DFT results

Sc5Zr2TiN8 in I4/mmm, tetragonal
functional: r²SCAN
bulk elastic modulus: 237 GPa